Q: What does HSE06 give for Ba2BiAsO6 [R-3] (on the lattice of Ba2BiSbO6) (remark: doubtful)?
A: The calculated band-gap energy is 2.40 eV.